formula & space group & functional & result \\
\hline
K2 O6 Pu1 U1 & No. 225 & r2SCAN+U & magnitude of the Pu spin magnetic moment with spin-orbit coupling 3.36 μ_B; total spin moment (SOC included) 3.83 μB per formula unit \\
K2BaUI8 & P2/m & r2SCAN+U & magnitude of the U spin magnetic moment with spin-orbit coupling 1.93 μ_B; total spin moment (SOC included) 1.90 μB per formula unit \\
O6 Pu1 Rb1 W1 & No. 74 & r²SCAN & magnitude of the Pu spin magnetic moment with spin-orbit coupling 2.52 μ_B \\
Tl2Cr3Se6 & C2/m & r²SCAN & magnitude of the Cr spin magnetic moment with spin-orbit coupling 2.91 μ_B; total spin moment (SOC included) 8.41 μB per formula unit \\
Na2CaPuCl8 & P2/m & r2SCAN+rVV10 & magnitude of the Pu spin magnetic moment with spin-orbit coupling 3.66 μ_B; total spin moment (SOC included) 3.84 μB per formula unit \\
Mn1 Sr2 Te3 & No. 62 & r2SCAN+rVV10 & magnitude of the Mn spin magnetic moment with spin-orbit coupling 4.26 μ_B \\
Ag1 Cl8 Cu2 Pu1 & No. 2 & r2SCAN+rVV10 & magnitude of the Cu spin magnetic moment with spin-orbit coupling 0.34 μ_B; magnitude of the Pu spin magnetic moment with spin-orbit coupling 3.74 μ_B; total spin moment (SOC included) 2.85 μB per formula unit \\
lanthanum ytterbium oxide perovskite & - & r²SCAN & magnitude of the Yb spin magnetic moment with spin-orbit coupling 0.86 μ_B; total spin moment (SOC included) 0.92 μB per formula unit \\
Cs3La3PuO8 & R-3m & r2SCAN+U & magnitude of the Pu spin magnetic moment with spin-orbit coupling 3.40 μ_B; total spin moment (SOC included) 3.85 μB per formula unit \\
Pt$_{2}$Cm$_{5}$O$_{12}$ & No. 12 & r²SCAN & magnitude of the Cm spin magnetic moment with spin-orbit coupling 6.11 μ_B \\
Ni3 O8 Sb1 Zn2 & No. 166 & r2SCAN+U & magnitude of the Ni spin magnetic moment with spin-orbit coupling 1.53 μ_B \\
Cs1 O8 Os1 P2 & No. 147 & r²SCAN & magnitude of the Os spin magnetic moment with spin-orbit coupling 1.28 μ_B \\
Ac1 Li1 Np1 O5 & No. 15 & r2SCAN+U & magnitude of the Np spin magnetic moment with spin-orbit coupling 0.93 μ_B \\
V2Fe3Pt3 & Pmmm & r²SCAN & magnitude of the V spin magnetic moment with spin-orbit coupling 2.00 μ_B; magnitude of the Pt spin magnetic moment with spin-orbit coupling 0.11 μ_B; total spin moment (SOC included) 3.82 μB per formula unit \\
Br1 Cl3 Cu1 Fr2 & No. 107 & r2SCAN+rVV10 & magnitude of the Cu spin magnetic moment with spin-orbit coupling 0.57 μ_B; total spin moment (SOC included) 0.99 μB per formula unit \\
Au1 Ir2 Y3 & No. 123 & r²SCAN & magnitude of the Ir spin magnetic moment with spin-orbit coupling 0.24 μ_B \\
Cs1 I6 Mg1 Ti1 & No. 5 & r2SCAN+U+rVV10 & magnitude of the Ti spin magnetic moment with spin-orbit coupling 0.96 μ_B; total spin moment (SOC included) 1.00 μB per formula unit \\
Rb2HgF6 & Fm-3m & r²SCAN & magnitude of the Hg spin magnetic moment with spin-orbit coupling 0.57 μ_B; magnitude of the F spin magnetic moment with spin-orbit coupling 0.23 μ_B \\
Ir3 Mn1 & No. 65 & r²SCAN & magnitude of the Mn spin magnetic moment with spin-orbit coupling 3.60 μ_B \\
Ga3 Pt4 Ti1 Y2 & No. 115 & r²SCAN & magnitude of the Ti spin magnetic moment with spin-orbit coupling 0.19 μ_B; total spin moment (SOC included) 0.49 μB per formula unit \\
Rb3Np3ZrS8 & R-3m & r2SCAN+rVV10 & magnitude of the Np spin magnetic moment with spin-orbit coupling 3.44 μ_B; total spin moment (SOC included) 11.60 μB per formula unit \\
Ge2 Se6 Tl3 U1 & No. 12 & r2SCAN+rVV10 & magnitude of the U spin magnetic moment with spin-orbit coupling 1.24 μ_B \\
Ca2 Np1 Te6 Tl3 & No. 12 & r2SCAN+rVV10 & magnitude of the Np spin magnetic moment with spin-orbit coupling 3.09 μ_B \\
O8 Rb3 V2 Yb1 & No. 164 & r²SCAN & magnitude of the Yb spin magnetic moment with spin-orbit coupling 0.86 μ_B; total spin moment (SOC included) 0.91 μB per formula unit \\